DFT results

CGeSi8 (R3m), -3% uniaxial strain parallel to [11-20]
functional: SevenNet-l3i5 (machine-learned potential)
volume: 18.5 Å³/atom

CoAg2Cu3Sn6 (P3m1)
functional: AM05
formation energy: -0.04 eV/atom

CoIrRhV (Pmmm), at p = 8 GPa
functional: r²SCAN
density of states within about 0.2 eV of the Fermi level: 0.511 states/eV per atom
mean Fermi velocity: 4.589 10⁵ m/s

Hg2Mg2S3Te (Cm)
functional: PBEsol
calculated band gap: 0.16 eV

InSbSe (Cm)
functional: r2SCAN+rVV10
lattice constant a: 15.97 Å
lattice constant b: 4.070 Å
lattice constant c: 6.807 Å
density: 5.191 g/cm³
mean distance to the nearest neighbour: 2.705 Å
β of the conventional cell: 114.1 °

MnCdAl2 (I4/mmm)
functional: r²SCAN
volume: 16.3 Å³/atom

neon (Ne) (Fm-3m)
functional: HSE03
mean electron effective mass: 0.77 m_e
expt.: Ne (solid, Fm-3m): electron mass 0.5 m_e (from Wannier series of methyl iodide impurity, impurity absorption spectra)

Al2C2NbZr3 (P3m1), cell parameters taken from Zr3NbIn2C2
functional: MACE-MPA-0 (machine-learned potential)
elastic constant C44: 66.57 GPa
Poisson's ratio (Hill average): 0.210
longitudinal speed of sound in a polycrystal: 6.142 km/s
transverse speed of sound in a polycrystal: 3.723 km/s
elastic Debye temperature: 469.5 K

Bi2SSe2 (C2/m)
functional: r²SCAN
density: 6.719 g/cm³
mean distance to the nearest neighbour: 2.853 Å
lattice constant a: 7.142 Å
lattice constant b: 12.50 Å
lattice constant c: 7.060 Å
β of the conventional cell: 107.5 °

Co7Fe (Fm-3m)
functional: rMS-RPBEl
density of states within about 0.2 eV of the Fermi level: 0.567 states/eV per atom
spin polarisation near the Fermi level: -56.98 %
largest spin moment on one atom: 2.784 μB

SiTa6W (Pm-3)
functional: BEEF-vdW
formation energy: -0.13 eV/atom

C6MoTaW4 (P3m1), cell parameters taken from TaW4MoN6
functional: PBEsol
density of states within about 0.4 eV of the Fermi level: 0.290 states/eV per atom

Co3Cu4 (R3m)
functional: PBEsol
formation energy: 0.08 eV/atom

Cr2CuO6Sn (R3)
functional: PBEsol
volume: 10.3 Å³/atom

CRuTi2 (P63/mmc)
functional: PET-OMat-S (machine-learned potential)
elastic constant C44: 31.03 GPa
Poisson's ratio (Hill average): 0.361
longitudinal speed of sound in a polycrystal: 6.401 km/s
transverse speed of sound in a polycrystal: 2.984 km/s
elastic Debye temperature: 427.7 K

Ga2S2Te (I41md), -0.5% uniaxial strain parallel to [100]
functional: DSH
calculated band gap: 3.48 eV